crystal  symmetry  case  experiment  functional  remark  result
BaPt2As2(100) surface  I4/mmm, No. 139  8.9 Å thick  -  DFT (LDA)  doubtful  near-Fermi-level density of states (DOS, window half-width ≈ 0.2 eV) 0.322 states/eV per atom
TiSn4S2Se8  P3m1, No. 156  neutral antisite sulfur on the selenium sublattice (site 2 of 8), 60-atom supercell, elemental reference states  -  DFT (LDA)  doubtful: it includes the strain energy of another functional's geometry  ΔEf -0.3 eV
Sr2Pd5Au5  Pmmm  -  -  WC  -  near-Fermi-level density of states (DOS, window half-width ≈ 0.4 eV) 0.468 states/eV per atom
Zr5Ru4Ni(110) surface  P4/mmm, No. 123  4.5 Å thick  -  DFT (LDA)  doubtful: it includes the strain energy of another functional's geometry  surface energy per unit area 2.2 J/m2
UVMoO6  Cm, No. 8  -  -  DFT-PBEsol  doubtful  near-Fermi-level density of states (DOS, window half-width ≈ 0.4 eV) 0.892 states/eV per atom; degree of spin polarisation around EF 77.67 %
Ta2Nb5  I4/mmm  -  -  MACE-MPA-0 (machine-learned potential)  -  second-order elastic constant C11 234.4 GPa; second-order elastic constant C12 137.7 GPa; second-order elastic constant C13 138.6 GPa; second-order elastic constant C33 239.7 GPa; second-order elastic constant C44 -6.53 GPa
Ba2LaO3  -  (001)-oriented slab, film thickness ~12 Å, plane indexed on the ordered lattice, Ca replacing the outermost Ba atoms  -  BLYP  -  work function Φ 0.9 eV
Ta8V(100) surface  I4/mmm, No. 139  9.7 Å thick  -  DFT-HSE06  doubtful: it includes the strain energy of another functional's geometry  surface energy per unit area 2.4 J/m2
In4Ga3Sb7  R3, No. 146  antimony-site selenium (site 2 of 3), 1-in-14 replacement  -  DFT-PBEsol  doubtful  energy of substitution -0.4 eV
IrTe5(010) surface  C2/m, No. 12  6.1 Å thick  -  DFT-HSE06  -  theoretical energy band gap 0.0 eV
palmierite-type Sr3V2O8  -  -  optical gap 3.85 eV (rhombohedral, fundamental absorption boundary, optical absorption)  sX-LDA  -  theoretical maximum bandgap in the neighbourhood of the Fermi energy 5.220 eV; theoretical energy gap between occupied and unoccupied states 5.220 eV
NbW2MoS8  P1  Ta substituting for W (site 1 of 2), 1 in 6  -  HSE06+D3(BJ)  -  near-Fermi-level density of states (DOS, window half-width ≈ 0.4 eV) 0.247 states/eV per atom